First-principles data

three-coordinated O vacancy next to the Al dopant in the polar phase of HfO$_{2}$ (Δμ(O) = −3.9 eV)
functional: hybrid DFT (HSE06)
relaxation energy of the first electron: 1.18 eV
correlation energy U: 0.237 eV
binding energy: 1.33 eV